A15 Nb3Sb was studied in PBEsol (remark: doubtful), where its near-Fermi-level density of states (DOS, window half-width ≈ 0.2 eV) equals 0.467 states/eV per atom.